Computed values

DFT (PBE) predicts that the (11-20) surface of YAl3N4 [P3m1] (6.5 Å film) has a surface formation energy of 1.15 J/m^2. DFT-LDA gives a (11$\bar{2}$0)-oriented NiSi$_4$Ti surface [R$\bar{3}$m] (film 5.5 angstroms in thickness) (remark: doubtful: it includes the strain energy of another functional's geometry) a surface formation energy of 1.83 J/m^2. DFT (PBE) predicts that a (100)-oriented Cu$_2$Ge$_2$La surface [I4/mmm] (film 6.4 angstroms in thickness) has a surface formation energy of 1.28 J/m^2. r2SCAN meta-GGA predicts that a (11$\bar{2}$0)-oriented CIn$_2$O surface [P3m1] (film 7.4 angstroms in thickness) has a surface formation energy of 1.03 J/m^2. DFT (PBEsol) predicts that a (100)-oriented Ga$_2$InN$_3$ surface [Cmc2$_1$] (film 9.9 angstroms in thickness) has a surface formation energy of 1.75 J/m^2. DFT-LDA predicts that a (010)-oriented AsNbPTa surface [Imm2] (film 6.8 angstroms in thickness) (remark: doubtful: it includes the strain energy of another functional's geometry) has a surface formation energy of 2.81 J/m^2. DFT (PBEsol) gives the (11-20) surface of CdHgSTe [R3m] (4.4 Å film) a surface formation energy of 0.17 J/m^2. DFT (PBEsol) predicts that the (100) surface of Ag2Se [P212121] (4.5 Å film) has a surface formation energy of 0.34 J/m^2. DFT (PBE) gives the (010) surface of ScMnNi2P2 [Pmc21] (20.6 Å film) (remark: doubtful: it includes the strain energy of another functional's geometry) a surface formation energy of 1.80 J/m^2. PET-MAD-S 1.6 (machine-learned potential) predicts that a (10$\bar{1}$0)-oriented surface of ZrN (zirconium nitride) [P6$_3$/mmc] (film 5.5 angstroms in thickness) has a surface formation energy of 1.73 J/m^2. DFT (PBEsol) gives a (001)-oriented FeSi-type RhSn surface (film 5.1 angstroms in thickness) a surface formation energy of 1.18 J/m^2. SevenNet-0 (machine-learned potential) gives the (11-20) surface of CsBiF6 [R-3] (4.1 Å film) (remark: doubtful) a surface formation energy of 0.06 J/m^2. PET-OMat-S (machine-learned potential) predicts that the (11-20) surface of w-BN [P63mc] (7.7 Å film) has a surface formation energy of 2.26 J/m^2. DFT (PBE) predicts that a (10$\bar{1}$0)-oriented surface of KBiS$_2$ (potassium bismuth sulfide) [R$\bar{3}$m] (film 3.6 angstroms in thickness) has a surface formation energy of 0.40 J/m^2. MACE-MPA-0 (machine-learned potential) predicts that the (11-20) surface of KNdO2 [R-3m] (5.4 Å film) has a surface formation energy of 1.02 J/m^2. PET-OMat-S (machine-learned potential) gives a (11$\bar{2}$0)-oriented H$_4$LaSc surface [R$\bar{3}$m] (film 3.7 angstroms in thickness) a surface formation energy of 0.72 J/m^2. DFT (PBEsol) gives a (001)-oriented surface of FeSb$_2$ (iron diantimonide) [Pnnm] (film 7.8 angstroms in thickness) (remark: doubtful) a surface formation energy of 1.30 J/m^2. r2SCAN meta-GGA gives a (100)-oriented CaMnSn surface [P4/nmm] (film 8.9 angstroms in thickness) (remark: not the ground state; doubtful: it includes the strain energy of another functional's geometry) a surface formation energy of 1.00 J/m^2. DFT-LDA predicts that a (101)-oriented Co$_2$Pt$_3$Rh surface [P4/mmm] (film 10.6 angstroms in thickness) (remark: doubtful: it includes the strain energy of another functional's geometry) has a surface formation energy of 2.86 J/m^2. DFT-LDA gives the (0001) surface of Rh3Al [P63/mmc] (6.5 Å film) (remark: doubtful: it includes the strain energy of another functional's geometry) a surface formation energy of 2.42 J/m^2. DFT (PBEsol) gives a (010)-oriented Al$_3$NPSb surface [Cm] (film 3.6 angstroms in thickness) a surface formation energy of 0.54 J/m^2. PET-MAD-S 1.6+D3(BJ) (machine-learned potential) gives a (001)-oriented CdNa$_4$S$_4$Zn surface [I222] (film 21.8 angstroms in thickness) a surface formation energy of 0.47 J/m^2. DFT-LDA gives the (110) surface of VMn [Pm-3m] (4.0 Å film) (remark: doubtful) a surface formation energy of 3.43 J/m^2. DFT (PBE) gives a (11$\bar{2}$0)-oriented ordered Mg$_{0.5}$Zn$_{0.5}$O surface [R$\bar{3}$m] (film 4.6 angstroms in thickness) a surface formation energy of 1.86 J/m^2. PW91 gives a (101)-oriented AuPt surface [P4/mmm] (film 9.1 angstroms in thickness) (remark: doubtful: it includes the strain energy of another functional's geometry) a surface formation energy of 1.16 J/m^2. PET-MAD-S 1.6 (machine-learned potential) gives a (10$\bar{1}$0)-oriented CNZr$_2$ surface [R$\bar{3}$m] (film 3.8 angstroms in thickness) a surface formation energy of 2.79 J/m^2. TPSS gives the (0001) surface of hexagonal La2O3 [P-3m1] (6.2 Å film) a surface formation energy of 0.67 J/m^2. MACE-MPA-0 (machine-learned potential) predicts that a (11$\bar{2}$0)-oriented ordered CdSe$_{0.5}$Te$_{0.5}$ surface [R3m] (film 6.7 angstroms in thickness) has a surface formation energy of 0.21 J/m^2. optB88-vdW predicts that a (100)-oriented B$_3$Ir$_2$ surface [C2/m] (film 10.5 angstroms in thickness) (remark: doubtful: it includes the strain energy of another functional's geometry) has a surface formation energy of 1.71 J/m^2. PET-OMat-S (machine-learned potential) gives the (110) surface of zinc-blende GaN [F-43m] (9.6 Å film) a surface formation energy of 1.74 J/m^2. DFT (PBE) gives a (11$\bar{2}$0)-oriented BrMg$_2$P surface [R3m] (film 12.7 angstroms in thickness) a surface formation energy of 0.34 J/m^2. r2SCAN meta-GGA predicts that a (001)-oriented MoSi2-type Ti$_2$Zn surface [I4/mmm] (film 21.4 angstroms in thickness) (remark: doubtful: it includes the strain energy of another functional's geometry) has a surface formation energy of 2.51 J/m^2.